Within HISS, MgCdHg2Te4 in P-42m is found to have a computed energy band gap of 1.4 eV.
HfTaB2 in Amm2 was studied in DFT (r2SCAN), where its computed energy band gap equals 0.0 eV.
Sc3Co6CdIn2 in C2/m was studied in BEEF-vdW, where its atomic volume equals 15 Å³ per atom.
CaHfF6 in Fm-3m was studied in DFT-PBEsol (remark: doubtful: two programs disagree under PBEsol), where its ΔEf equals -3.9 eV atom⁻¹.